Q: What does PBE0-D3(BJ) give for the gas-phase reaction Al(acnac)3 → Al(acnac)2 + acnac (acnac: 4-methylamino-3-penten-2-onato) (remark: not checked against measurements)?
A: The bond dissociation enthalpy at 298 K is 372.1 kJ/mol and the reaction entropy at 298 K and 1 bar is 247 J/(mol K).

Task: estimate the ωB97X-D3(BJ) result for the product complex of the gas-phase abstraction Ru(C2H5)Cp(CO)2 + OH → Ru(CH3CH)Cp(CO)2 + H2O (doublet state).
Answer: entropy at 298 K and 1 bar relative to the separated reactants -112.0 J/(mol K), total Hirshfeld charge on the first reactant's atoms 0.18 e and net spin population on the first reactant's atoms 0.96

Q: What does HSE06 on r2SCAN geometries give for an O atom (bonded to 3 In and 1 Ga; 2.74 Å from the defect) at an O vacancy holding one H (charge -1; as H on metal; the missing O was bonded to 2 In and 2 Zn; nearest metals Zn at 1.9 Å, In at 2.0 Å, In at 2.5 Å, Zn at 2.8 Å and In at 3.5 Å) in amorphous InGaZnO4 (cooled at 270 K/ps) (remark: such values missed their lab check; a learned potential made the glass; metals trap two of the electrons, and in HSE06 such forms are almost never as stable as charge +1; includes a lasting rearrangement of the glass)?
A: The quadrupole coupling C_Q of ¹⁷O is -3.46 MHz.

Task: estimate the r2SCAN+rVV10 result for the reaction Ru(tmm)(CO)3 → Ru(tmm)(CO)2* + CO* (Ru(tmm)(CO)3 = tricarbonyl(trimethylenemethane)ruthenium) at a full inhibitor layer of thiophene (bound by thiophene → C4H4S*; 2.5 per nm²) on clean ruthenium (0001) surface (A = 1.57 nm² per cell) (remark: not checked against measurements; an unconfirmed saddle).
Answer: transition-state energy (relative to the separated reactants) -0.27 eV, activation barrier (from the adsorbed state) 0.59 eV and shift of the transition-state energy by the inhibitor (inhibited less uninhibited surface, each at its best site) 3.66 eV

Task: estimate the PBE0-D3(BJ)//ωB97X-D3(BJ) result for the protolytic elimination of H₂ from IrH(CO)₄ + N₂H₄ to form Ir(NH₂NH)(CO)₄ in the gas phase (remark: the same calculation in ωB97M-V missed its lab check on transition metals' reaction enthalpies; a species has a lower, rearranged form).
Answer: reaction enthalpy at 298 K 106.6 kJ/mol

Task: estimate the transition-state theory on rev-vdW-DF2//r2SCAN+rVV10 result for MoOF4 adsorbed on a full inhibitor layer of (dimethylamino)trimethylsilane (bound by SiMe3(NMe2) → SiC5H14N* + ½ H2; 2.0 per nm²) on clean tungsten (110) surface (A = 1.48 nm² per cell) (remark: not checked against measurements; with estimated vibrations).
Answer: Arrhenius activation energy of molecular desorption (400 °C) 1.37 eV, log10 of the rate constant of molecular desorption in s⁻¹ (250 °C) 5.3, log10 of the rate constant of molecular desorption in s⁻¹ (400 °C) 8.2 and log10 of the rate constant of molecular desorption in s⁻¹ (550 °C) 10.1

Task: estimate the rev-vdW-DF2 result for the band of the Sb-H stretch of SbH2 bonded to Si (the higher in wavenumber of 2 such; one mode per cell) at the reacting site after the step SbH3(g) → SbH2* + H* (at the two atoms of one dimer (bare Si and bare Si)) on clean Si(001)-(2×1) surface (in-plane cell area of 2.4 nm²) (remark: the product may have lower forms).
Answer: mean length of the stretching bonds 1.745 Å

Q: What does DD-RSH-CAM give for an interstitial H atom (Hᵢ) in bixbyite indium oxide (remark: a lower state may be missing; this method missed its lab check)?
A: The highest stable charge is 1 e and the lowest stable charge is 0.00 e.

Q: What does PBEsol give for polar orthorhombic Hf₀.₅Zr₀.₅O₂ with Ce substituting for 6.25% of the cations (σ = 0, Hf₁₅Zr₁₅Ce₂O₆₄ SQS (one configuration), homogeneous P reversal through Pbcm, O anions traversing the metal planes) (remark: the same calculation in r2SCAN+rVV10 missed its lab check; real films switch at far lower fields)?
A: The intrinsic coercive field from the path's steepest slope (forward) is 15.8 MV/cm and the intrinsic coercive field from the path's steepest slope (backward) is 15.8 MV/cm.

Q: What does RPBE ΔSCF on r2SCAN+rVV10 geometries give for an N atom (bonded to 3 H, and to Si of the surface) of intact adsorbed NH3 on pristine (010) facet of Pnma NiSi (smallest lattice constant b) (at a coverage of 0.89/nm²) (remark: its lab check passed, but had no case like this; the thin slab distorts; the surface is metastable, as it has a lower form)?
A: The core-level N 1s binding energy (from the Fermi level, calibrated to one measured line) is 401.13 eV.

Task: estimate the LAK on r2SCAN geometries result for an In atom (neighbours O at 2.14, 2.19, 2.20, 2.22, 2.31 and 2.34 Å; nearest metal In at 3.30 Å; 4.3 Å from the defect) at an O vacancy (charge +1; the missing O was bonded to 3 In and 1 Zn; nearest metals In at 1.9 Å, Zn at 2.2 Å, In at 2.3 Å, In at 2.4 Å and Ga at 3.3 Å) in amorphous indium gallium zinc oxide with an atomic ratio of In:Ga:Zn = 2:1:1 (remark: not checked against measurements; a learned potential made the glass; the isotropic part lacks core polarization; this form is never the stable one in HSE06).
Answer: isotropic ¹¹⁵In hyperfine coupling 80.0 MHz, principal ¹¹⁵In hyperfine value (smallest in size) 77.0 MHz, principal ¹¹⁵In hyperfine value (middle in size) 77.0 MHz and principal ¹¹⁵In hyperfine value (largest in size) 86.0 MHz

Q: What does optB88-vdW//rev-vdW-DF2 give for Ni(iPr-dad)2 adsorbed on Si-terminated NiSi2(111) (iPr-dad: 1,4-diisopropyl-1,4-diazabutadiene) (remark: the same calculation in rev-vdW-DF2 missed its lab check on binding energies)?
A: The harmonic free energy of adsorption at 10 Pa (200 °C) is 0.00 eV, the harmonic free energy of adsorption at 10 Pa (300 °C) is 0.30 eV and the harmonic free energy of adsorption at 10 Pa (400 °C) is 0.59 eV.

Q: What does ωB97M-V//ωB97X-D3(BJ) give for the unimolecular decomposition CuH₂⁻ → H⁻ + CuH in vacuum (remark: not checked against measurements; the double hybrid and the other functionals disagree)?
A: The dissociation energy at 0 K is 3.04 eV.

Q: What does rev-vdW-DF2 give for an adatom of Bi on free-standing monolayer InSe (remark: not checked against measurements)?
A: The binding energy of the free neutral atom to the sheet (positive if bound) is 0.39 eV.

Task: estimate the HSE06 result for a pair made of an O-on-C substitution and a C vacancy defect (O_C–Vac_C) in 4H-silicon carbide (4H polytype, charge +1, spin 1/2, on the hexagonal site of C and the quasi-cubic site of C, about Cs symmetry, nucleus: O with 3 Si at 1.84 to 1.85 Å, part of the defect, 3.71 Å from the atom with the most spin).
Answer: principal ¹⁷O hyperfine value (smallest in size) 3.89 MHz, principal ¹⁷O hyperfine value (middle in size) 3.92 MHz, principal ¹⁷O hyperfine value (largest in size) 4.79 MHz and core-polarization part of the isotropic ¹⁷O hyperfine coupling -0.30 MHz

Q: What does harmonic transition-state theory on RPBE//rev-vdW-DF2 give for the reaction Mo(PhEt)2* + O* → Mo(cyclo[C(CHCH3)CHCHCHCHCH])(PhEt)* + OH* on Mo(111) (PhEt: ethylbenzene) (remark: a lower minimum lies just before the saddle)?
A: The log10 of the forward rate constant in s⁻¹ (200 °C, per site at unit coverages) is 5.9, the log10 of the forward rate constant in s⁻¹ (300 °C, per site at unit coverages) is 6.9 and the log10 of the forward rate constant in s⁻¹ (400 °C, per site at unit coverages) is 7.6.

Task: estimate the PBE0-D3(BJ)//ωB97X-D3(BJ) result for the gas-phase dissociative ionization e⁻ + MoF → Mo⁺ + F + 2 e⁻ (remark: not checked against measurements).
Answer: thermochemical threshold energy at 0 K 11.86 eV

Task: estimate the HSE06-D3//r2SCAN+rVV10 result for WF₆ adsorbed at the bare (111) facet of Cu₂O (molecular adsorbate, areal density 0.81 nm⁻²) (remark: not checked against measurements).
Answer: adsorption energy (negative if bound) -1.38 eV

Q: What does ωB97M-V/SMD//B3LYP-D4 give for the aqueous HF₂⁻ etch step on SiN_x (cage cluster Si₄(NH)₆, Si-N bond broken at corner SiH-NH, other corners H-passivated) (1 M etchant, 3 more waters treated explicitly, associative channel) (remark: this method missed its lab check)?
A: The Gibbs energy of the reactant complex relative to the separated reactants (25 °C) is 28.7 kJ/mol, the Gibbs energy of the first transition state relative to the separated reactants (Si-F forms, 25 °C) is 33.5 kJ/mol, the Gibbs energy of the intermediate relative to the separated reactants (adduct, 25 °C) is -26.1 kJ/mol and the Gibbs energy of the product complex relative to the separated reactants (25 °C) is -90.8 kJ/mol.

Q: What does r2SCAN ΔSCF on r2SCAN+rVV10 geometries give for a C atom (bonded to 2 H and C, and to Hf of the surface; one of 2 alike) of intact adsorbed C2H4 on bare monoclinic HfO2(-111) (coverage 0.76 per nm²) (remark: its lab check passed, but had no case like this)?
A: The core-level C 1s binding energy (from the vacuum level of the adsorbate-free surface, calibrated to one measured line) is 290.11 eV.

Task: estimate the HSE06 + Boltzmann transport with a constant mean free path result for the hafnium copper germanide HfCuGe₂ (space group No. 129) (geometry optimized at the r²SCAN level) (remark: not checked against measurements).
Answer: transverse orbital magnetoresistance Δρ/ρ (averaged over three axes, with field times mean free path at 100 T nm) 1.9 %, transverse orbital magnetoresistance Δρ/ρ (averaged over three axes, with field times mean free path at 1000 T nm) 55 %, longitudinal orbital magnetoresistance Δρ/ρ (averaged over three axes, with field times mean free path at 100 T nm) 1.2 % and longitudinal orbital magnetoresistance Δρ/ρ (averaged over three axes, with field times mean free path at 1000 T nm) 30 %

Task: estimate the rev-vdW-DF2 result for BC adspecies on the Al termination of RuAl(100).
Answer: net Bader charge on the adsorbate -2.27 e, work function change on adsorption (one adsorbate per 1.07 nm²) 0.54 eV and highest harmonic wavenumber of the adsorbate 1469 cm-1

Task: estimate the LDA result for wurtzite Al₀.₆₇Sc₀.₃₃N doped with Ti (6.25% of cation sites), charge-compensated by cation vacancies (2.08% of cation sites) (fully relaxed, single Al₂₈Sc₁₆Ti₃N₄₈ SQS).
Answer: longitudinal sound speed along c at open circuit 7.98 km/s

Q: What does r2SCAN give for F on O's site in amorphous In-Ga-Zn oxide (In:Ga:Zn = 2:3:1) (charge +1, as a fluoride ion, with F bonded to Ga at 1.98 Å, In at 2.28 Å, In at 2.56 Å) (remark: a learned potential made the glass)?
A: The highest harmonic wavenumber of the defect's atoms, with the host held is 350 cm-1 and the Bader charge of that F is -0.81 e.

Task: estimate the HSE06-D3(BJ)//r2SCAN+rVV10 with a ωB97M-V cluster correction result for the reaction O-AlMe2* + OH → O-AlMe(OH)* + Me (ligand's substitution by a radical; following O-H* + AlMe3 → O-AlMe2* + CH4; the grafted Al is bonded to one O and one OH of the surface) on α-cristobalite SiO₂(101) slab with 4.9 single Si–OH groups per square nanometer of surface (in-plane supercell area of 1.63 nm²) (remark: not checked against measurements; an electron probably moves on adsorption; the surface has already gained unpaired spins).
Answer: activation barrier (from the adsorbed state) 0.07 eV

Q: What does DD-RSH-CAM give for a Nb-on-Te substitution (Nb_Te) in paratellurite (tellurium dioxide) (remark: this method missed its lab check)?
A: The highest stable charge is 1 e and the lowest stable charge is -1 e.

Task: estimate the CCSD(T)//ωB97X-D3(BJ) result for the gas-phase DEA reaction IrI(CO)₂ + e⁻ → Ir(CO)₂ + I⁻ (remark: not checked against measurements).
Answer: thermochemical threshold energy at 0 K -0.12 eV

Q: What does r2SCAN give for an O vacancy near the interface between monoclinic ZrO₂(001) and amorphous SiO₂, ZrO₂ on top (0.6 Å from interface 1 in a-SiO₂, coordinated by 1 Si and 1 Zr) (remark: one site in one model; a metastable level in HSE06; the same calculation in HSE06 missed its lab check)?
A: The transition level above valence band of monoclinic ZrO2 (+2/+1) is 3.71 eV and the transition level above valence band of monoclinic ZrO2 (+1/0) is 3.18 eV.

Q: What does r2SCAN give for an O vacancy in amorphous In-Ga-Zn oxide (In:Ga:Zn = 5:1:3) (168-atom sample no. 1) (remark: a learned potential made the glass; not checked against measurements; a lower path may be missing)?
A: The long-range migration barrier from the deepest site (charge +2) is 1.25 eV.

Task: estimate the RPBE result for Mn on Co's site in CoSi2 (space group Fm-3m) (remark: not checked against measurements).
Answer: formation energy relative to that of Mn's most stable site (extreme Co-rich limit, where a native defect costs no energy) 1.24 eV, formation energy relative to that of Mn's most stable site (extreme Si-rich limit, where a native defect costs no energy) 0.33 eV and formation energy relative to that of Mn's most stable site (chemical potentials midway between their two extremes) 0.79 eV

Q: What does r2SCAN-D4//ωB97X-D3(BJ) give for the product complex of the gas-phase ligand exchange MoOCl4 + Al(CH3)3 → MoO(CH3)Cl3 + Al(CH3)2Cl (singlet) (remark: not checked against measurements)?
A: The enthalpy at 298 K relative to the separated reactants is -143.3 kJ/mol.

Task: estimate the B3LYP-D4/C-PCM result for zirconium–oxygen bond rupture by H₂O₂ in water, with the oxygen–oxygen bond preserved, for the Zr(OH)₃–OSi(OH)₃ cluster representing zirconium silicate (3 added explicit waters, c(etchant) = 1 mol/L, via initial addition of the new group to the metal) (remark: this method missed its lab check; the metal has fewer neighbors than in many solids, so may react far more easily than its film; the metal may hold too few waters; ωB97M-V's barriers on metals are below measured ones; forms with a further bridge, which can be much lower, were left out).
Answer: Gibbs energy rise at 25 °C (between the two points that set ωB97M-V's barrier) 21.1 kJ/mol